Calculated properties

rev-vdW-DF2 gives Mo(NH)(OH)Cl2 adsorbed on Mo/N-terminated β-Mo2N(001) (remark: the program warned about an electronic state) a d(N–H) in the adsorbate of 1.03 angstrom, a d(Mo–O) in the adsorbate of 2.07 angstrom and a d(O–H) in the adsorbate of 0.98 angstrom.